First-principles data

According to AM05, Mg$_3$CaF$_8$ (space group Pm-3m) (remark: doubtful: the cell and its end members may not have kept one structure) has a ΔH$_{mix}$ relative to CaF$_2$ (Fm-3m) and MgF$_2$ (Fm-3m) of 35.63 meV/atom.